r2SCAN run on ruthenium palladium nickel boride RuPdNi2B2 in Fmm2, orthorhombic, (010)-plane biaxial strain: -1.6% finished: d_max from Pd to its first coordination shell = 2.811 angstrom, perpendicular strain ε⊥ along the (010) normal = 1.438 %
r2SCAN run on intermetallic Nb2V2PdIn in Cmm2, orthorhombic, uniaxial [010] strain of -1.6% finished: d_max from Pd to its first coordination shell = 3.385 angstrom, mean transverse strain ε_trans = 0.482 %
HSE06+D3 run on C6H12N2PdS4 in P-1, -1% biaxial strain in the (100) plane finished: d_max from Pd to its first coordination shell = 2.329 angstrom, perpendicular strain ε⊥ along the (100) normal = 1.353 %
r2SCAN run on palladium indium mercury selenide Pd10InHgSe2 in I4/mmm, tetragonal (remark: doubtful) finished: d_max from Pd to its first coordination shell = 3.081 angstrom
r2SCAN run on palladium platinum carbide Pd2PtC2 in C2, monoclinic, (010)-plane biaxial strain: -4.5% finished: d_max from Pd to its first coordination shell = 2.306 angstrom, perpendicular strain ε⊥ along the (010) normal = 6.866 %
r2SCAN run on intermetallic PdCuAuIn in Pmmm, orthorhombic, external pressure of 3 GPa finished: d_max from Pd to its first coordination shell = 2.867 angstrom, (V − V0)/V0 = -1.987 %